First-principles data

Q: What does r2SCAN give for a (111)-oriented Mg₃Ru₂ surface (space group P4₁32, cubic) (top layer 3 Mg, then 3 Mg and 3 Mg)?
A: The work function φ is 3.46 eV.

Q: What does r2SCAN+rVV10 give for a (001)-oriented GeTe₂ surface (space group C2/c, monoclinic) (top layer Te, then Te)?
A: The work function φ is 5.16 eV.

Task: estimate the r2SCAN result for a (001)-oriented NbAs₂ surface (space group C2/m, monoclinic) (top layer As, then Nb).
Answer: work function φ 5.01 eV

Q: What does r2SCAN give for a (100)-oriented YMg₂Pd surface (space group Cmcm, orthorhombic) (top layer YMg₂Pd, then YMg₂Pd)?
A: The work function φ is 3.40 eV.

Task: estimate the r2SCAN result for a (103)-oriented HfZrAu surface (space group I4mm, tetragonal) (top layer ZrAu, then Hf).
Answer: work function φ 4.01 eV

Q: What does r2SCAN give for a (112)-oriented Pd₃Se surface (space group Cmcm, orthorhombic) (top layer Pd, then Se)?
A: The work function φ is 5.09 eV.

Task: estimate the r2SCAN+rVV10 result for a (111)-oriented NaCl-type GdTe surface (top layer Te, then Gd).
Answer: work function φ 4.97 eV

Task: estimate the r2SCAN result for a (001)-oriented NiRu₂Ga₃ surface (space group Cmmm, orthorhombic) (top layer half a plane of Ga, then NiRu₂).
Answer: work function φ 4.57 eV

Q: What does r2SCAN give for a (101̄2)-oriented Sr₂PtGa₃ surface (space group P6̄m2, hexagonal) (top layer 2 Ga, then Sr)?
A: The work function φ is 3.36 eV.

Q: What does r2SCAN give for the (100) surface of C15 LaRh2 (space group Fd-3m) (ending in La over 2 Rh)?
A: The work function φ is 2.89 eV.

Task: estimate the r2SCAN result for the (131) surface of Sc5Se6 (space group C2/m) (ending in Sc5Se6 over Sc5Se6).
Answer: work function φ 3.32 eV

Q: What does r2SCAN give for a (101̄3)-oriented La₃Al₄Ge₆ surface (space group P3̄m1, trigonal) (top layer Al, then Al and LaGe₂)?
A: The work function φ is 3.38 eV.

Q: What does r2SCAN+rVV10 give for a (011̄2)-oriented Bi₈Te₃ surface (space group R3̄m, rhombohedral) (top layer Te, then Bi)?
A: The work function φ is 4.19 eV.

Q: What does r2SCAN give for the (10-10) surface of Ti3Al (space group P63/mmc) (ending in TiAl over 2 Ti)?
A: The work function φ is 4.14 eV.

Task: estimate the r2SCAN result for a (101̄)-oriented Hf₂TiPd₄As₄ surface (space group Pm, monoclinic) (top layer half a plane of As, then Pd, Pd, As and Pd).
Answer: work function φ 4.74 eV

Q: What does r2SCAN give for the (110) surface plane of naquite (FeSi) (top layer Si, then FeSi)?
A: The work function φ is 4.90 eV.

Q: What does r2SCAN give for a (101̄0)-oriented Sc₂In surface (space group P6₃/mmc, hexagonal) (top layer half a plane of Sc, then ScIn)?
A: The work function φ is 3.45 eV.

Q: What does r2SCAN give for a (001)-oriented Mg₅AgIn₄ surface (space group P4/mmm, tetragonal) (top layer Mg, then In, Mg, In, Mg and Ag)?
A: The work function φ is 3.87 eV.

Task: estimate the r2SCAN result for a (0001)-oriented SrGaAl surface (space group P6̄m2, hexagonal) (top layer half a plane of Sr, then GaAl).
Answer: work function φ 1.68 eV

Q: What does r2SCAN give for a (100)-oriented SrMg₉Al₂ surface (space group I4₁/amd, tetragonal) (top layer 2 Mg, then 2 Mg and Al)?
A: The work function φ is 3.52 eV.

Task: estimate the r2SCAN result for a (100)-oriented Y₂MnCoSi₂C surface (space group Cm, monoclinic) (top layer half a plane of Y, then C, Y and Si).
Answer: work function φ 3.08 eV

Q: What does r2SCAN give for a (110)-oriented LaFe₄Al₈ surface (space group I4/mmm, tetragonal) (top layer 2 Al, then 2 Al and 2 Fe)?
A: The work function φ is 4.03 eV.

Task: estimate the r2SCAN result for a (112̄1)-oriented β-V₂N surface (top layer half a plane of N, then 3 V).
Answer: work function φ 4.33 eV

Task: estimate the r2SCAN result for the (20-1) surface of Zr2Cr3Mn (space group C2/m) (ending in half a plane of Cr over Zr).
Answer: work function φ 3.22 eV

Task: estimate the r2SCAN result for a (101)-oriented NiPt₄ surface (space group I4/m, tetragonal) (top layer Pt, then Pt and Pt).
Answer: work function φ 5.48 eV

Q: What does r2SCAN give for the (112) surface of LaPdAuGe2 (space group P4/nmm) (ending in Pd over Ge)?
A: The work function φ is 3.97 eV.

Q: What does r2SCAN give for a (101̄2)-oriented ZnFeIrO₆ surface (space group P3̄1c, trigonal) (top layer O, then 2 O, O and FeIr)?
A: The work function φ is 6.60 eV.

Q: What does r2SCAN give for the (110) surface of YbMo2Al4 (space group I4/mmm) (ending in YbAl2 over Al)?
A: The work function φ is 3.91 eV.

Q: What does r2SCAN give for a (100)-oriented Y₁₁Ni₄In₉ surface (space group Cmmm, orthorhombic) (top layer 2 In (out of Ni₂In₂), then half a plane of Y, Y, 2 Ni (out of Ni₂In₂) and 2 In)?
A: The work function φ is 3.78 eV.

Q: What does r2SCAN give for the (210) surface of NbIrSi (space group Pnma) (ending in Si over Nb)?
A: The work function φ is 4.71 eV.

Q: What does r2SCAN+rVV10 give for a (101̄1)-oriented Ba₃YMnS₆ surface (space group R3̄c, rhombohedral) (top layer S, then BaY)?
A: The work function φ is 3.93 eV.

Q: What does r2SCAN give for the (100) surface of CaAs3 (space group P-1) (ending in As over Ca)?
A: The work function φ is 4.06 eV.